First-principles data

r2SCAN predicts that HfMn3Rh4 in R-3m has an E_f of -0.7 eV per atom. r2SCAN+rVV10 predicts that Hf2Zr3Sn2Sb2 in Cmcm, No. 63 has an E_f of -0.7 eV per atom. r2SCAN predicts that cubic antiperovskite Ca3PN has an E_f of -1.2 eV per atom. r2SCAN predicts that Li8Bi2O7 in Cm has an E_f of -1.8 eV per atom.